Computed values

Formula  Symmetry  Functional  Result
PdNiB2  #31  r2SCAN  EPC constant λ 0.533; conduction-electron mean free path at 300 K 4.395 nm
211 MAX phase V2AlC  -  HISS  lowest zone-center optical phonon frequency (negative if imaginary) 117.7 cm-1
CdHg5Te6  #156  Stillinger-Weber (force field)  volume 33.7 Å³ per atom
SrPb4Se2S3  #71  GAM  hole eff. mass (directional harmonic avg.) 0.253 m₀; excess enthalpy over a mechanical mixture of Immm SrPb4Se5 and Immm SrPb4S5 20.24 meV atom⁻¹